First-principles data

YMnCoC2 [I-4m2]
functional: DFT (r2SCAN)
remark: metallic, and in good metals electrons carry most of the heat
bulk-to-shear modulus ratio: 2.54
P-wave velocity V$_{P}$: 6.14 km/s
shear sound velocity: 3.12 km/s
average speed of sound: 3.50 km/s
Θ$_{D}$: 462 K
amorphous limit of the lattice thermal conductivity: 1.4 W m-1 K-1

CuMnTiS$_{4}$ [Imma, No. 74]
functional: DFT (r2SCAN)
remark: metallic, and in good metals electrons carry most of the heat
bulk-to-shear modulus ratio: 2.56
P-wave velocity V$_{P}$: 5.83 km/s
shear sound velocity: 2.96 km/s
average speed of sound: 3.31 km/s
Θ$_{D}$: 378 K
amorphous limit of the lattice thermal conductivity: 0.96 W m-1 K-1

YbAg2Si2 [I4/mmm]
functional: DFT (r2SCAN)
remark: metallic, and in good metals electrons carry most of the heat
bulk-to-shear modulus ratio: 1.94
P-wave velocity V$_{P}$: 4.42 km/s
shear sound velocity: 2.45 km/s
average speed of sound: 2.73 km/s
Θ$_{D}$: 307 K
amorphous limit of the lattice thermal conductivity: 0.74 W m-1 K-1

Sr2Co2Ge2N [C2/m]
functional: DFT (r2SCAN)
remark: metallic, and in good metals electrons carry most of the heat
bulk-to-shear modulus ratio: 1.59
P-wave velocity V$_{P}$: 4.45 km/s
shear sound velocity: 2.60 km/s
average speed of sound: 2.88 km/s
Θ$_{D}$: 323 K
amorphous limit of the lattice thermal conductivity: 0.76 W m-1 K-1

C$_{6}$H$_{8}$BrNO [P2$_{1}$/c, No. 14]
functional: r2SCAN+rVV10
bulk-to-shear modulus ratio: 4.98
P-wave velocity V$_{P}$: 3.47 km/s
shear sound velocity: 1.38 km/s
average speed of sound: 1.56 km/s
Θ$_{D}$: 212 K
amorphous limit of the lattice thermal conductivity: 0.72 W m-1 K-1

Co$_{2}$Ni$_{8}$Zn [C2/m, No. 12]
functional: DFT (r2SCAN)
remark: metallic, and in good metals electrons carry most of the heat
bulk-to-shear modulus ratio: 2.15
P-wave velocity V$_{P}$: 6.06 km/s
shear sound velocity: 3.24 km/s
average speed of sound: 3.62 km/s
Θ$_{D}$: 489 K
amorphous limit of the lattice thermal conductivity: 1.4 W m-1 K-1

BaPt$_{2}$Al [Pmmn, No. 59]
functional: DFT (r2SCAN)
remark: metallic, and in good metals electrons carry most of the heat
bulk-to-shear modulus ratio: 2.71
P-wave velocity V$_{P}$: 3.23 km/s
shear sound velocity: 1.61 km/s
average speed of sound: 1.80 km/s
Θ$_{D}$: 187 K
amorphous limit of the lattice thermal conductivity: 0.43 W m-1 K-1

Ba$_{2}$BiCoO$_{6}$ [I4/mmm, No. 139]
functional: r2SCAN+U
bulk-to-shear modulus ratio: 1.57
P-wave velocity V$_{P}$: 5.41 km/s
shear sound velocity: 3.18 km/s
average speed of sound: 3.52 km/s
Θ$_{D}$: 433 K
amorphous limit of the lattice thermal conductivity: 1.1 W m-1 K-1

CsCe2Cl6 [P-31m]
functional: r2SCAN+U
bulk-to-shear modulus ratio: 2.68
P-wave velocity V$_{P}$: 2.30 km/s
shear sound velocity: 1.15 km/s
average speed of sound: 1.29 km/s
Θ$_{D}$: 112 K
amorphous limit of the lattice thermal conductivity: 0.22 W m-1 K-1

MgGaAl [Pnma]
functional: DFT (r2SCAN)
remark: metallic, and in good metals electrons carry most of the heat
bulk-to-shear modulus ratio: 2.28
P-wave velocity V$_{P}$: 5.40 km/s
shear sound velocity: 2.84 km/s
average speed of sound: 3.17 km/s
Θ$_{D}$: 359 K
amorphous limit of the lattice thermal conductivity: 0.89 W m-1 K-1

Cs$_{3}$Cu$_{8}$Se$_{6}$ [C2/m, No. 12]
functional: DFT (r2SCAN)
remark: metallic, and in good metals electrons carry most of the heat
bulk-to-shear modulus ratio: 2.19
P-wave velocity V$_{P}$: 3.21 km/s
shear sound velocity: 1.71 km/s
average speed of sound: 1.91 km/s
Θ$_{D}$: 202 K
amorphous limit of the lattice thermal conductivity: 0.46 W m-1 K-1

Ca$_{2}$Pt$_{4}$Si$_{3}$Sb [P-4m2, No. 115]
functional: DFT (r2SCAN)
remark: metallic, and in good metals electrons carry most of the heat
bulk-to-shear modulus ratio: 4.29
P-wave velocity V$_{P}$: 4.19 km/s
shear sound velocity: 1.77 km/s
average speed of sound: 2.00 km/s
Θ$_{D}$: 224 K
amorphous limit of the lattice thermal conductivity: 0.61 W m-1 K-1